Computed values

We ran LDA on Nb2TaN3 (P-6m2, No. 187) (+0.75% biaxial strain in the (0001) plane) and found that its volume is 11 Å³/atom.